When an In atom (bonded to 5 O at 2.03 to 2.38 Å) in low-density amorphous InGaZnO4 (4.75 g/cm³) (pristine structure from quench run 4) is calculated with HSE06 on r²SCAN geometries (remark: such values missed their lab check, which had only other elements; a learned potential made the glass), the QCC C_Q for In-115 is 246 MHz.
When initially bare monoclinic ZrO2(-111), after adsorbing 3.0 HF per nm² (1.33 nm² cell) is calculated with r²SCAN+rVV10 (remark: a rebuilt layer, which a real surface needn't reach), the HOMO level of the slab relative to vacuum is -6.51 eV and the CBM of the slab vs. vacuum is -2.42 eV.
We ran PBEsol on wurtzite AlN with Sc on 41.7% of the cation sites, with the dopants confined to every second basal plane (stress-free, Al28Sc20N48 cell) and found that its static dielectric constant perpendicular to c at fixed strain is 10.64 and its clamped static relative permittivity along the c axis is 12.94.
When the reaction MoO2Cl2 → MoO2Cl2* (between the inhibitors) at a full inhibitor layer of trimethoxy(propyl)silane (bound by Si(nPr)(OMe)3 → SiC5H13O2* + CH2O* + ½ H2; 2.0 per nm²) on clean (110) facet of Mo (1.54 nm² periodic slab, gas held at 10 Pa) is calculated with transition-state theory on r²SCAN+rVV10 (remark: not checked against measurements; from a constrained structure, not a true saddle; the adsorbed precursor is ionized, so this holds only at about one per cell; the top may be a constrained point on the way into the layer; with estimated vibrations), the log10 of net reaction events per site per second at 250 °C, disregarding competing reactions is 4.2, the log10 of net reaction events per site per second at 400 °C, disregarding competing reactions is 4.2 and the log10 of net reaction events per site per second at 550 °C, disregarding competing reactions is 4.1.
We ran HSE06 ΔSCF on r²SCAN+rVV10 geometries on a C atom (in C9H24HfN3; bonded to 2 H, N and C; one of 3 alike) of the adsorbed product of the step O-H* + Hf(NEtMe)4 → O-Hf(NEtMe)3* + HNEtMe on germanium (100) surface (2×1) whose dimers each carry one hydrogen atom and one OH group, with all the groups on the same side of the row (areal coverage of 0.78 per square nanometer) (remark: not checked against measurements; the product may have lower forms) and found that its XPS chemical shift of C 1s vs. C bonded to 2 H, N and C in Hf(NEtMe)4(g) is -0.56 eV.
We ran rev-vdW-DF2 on Mo in place of one W atom 3.1 Å below the W(100) surface and found that its z(Mo) − z(top atoms of clean surface) is -3.07 Å, its Mo offset from the lattice site is 0.00 Å, its closest molybdenum–tungsten contact distance is 2.73 Å, its q_Bader(Mo) is 0.15 e and its maximum displacement of the host atoms is 0.01 Å.
We ran r²SCAN+rVV10 on Si0.5Ge0.5(100)-(2×1) with one Cl per dimer atom (A = 1.23 nm² per surface cell) (remark: one random arrangement of the alloy) and found that its energy of the highest occupied electronic state in the slab's upper half, with the vacuum level at zero is -6.29 eV and its conduction band edge of the slab's upper half on the absolute (vacuum) scale is -5.00 eV.
When the gas-phase dissociative ionization e⁻ + IrMeCl → IrCl⁺ + CH3 + 2 e⁻ is calculated with PBE0-D3(BJ)//ωB97X-D3(BJ) (remark: not checked against measurements; a ground state's spin is unsure), the thermodynamic threshold energy at 0 K is 11.65 eV.